| crystal | space group | method | magnetic moment [μB per atom] |
|---|---|---|---|
| AlGaLuSi2 | #156 | r²SCAN | 0.00 |
| Ca4NF5 | #71 | r2SCAN+rVV10 | 0.00 |
| rutile ZnF2 | #136 | r²SCAN | 0.00 |
| Li6PCl3 | #187 | r²SCAN | 0.00 |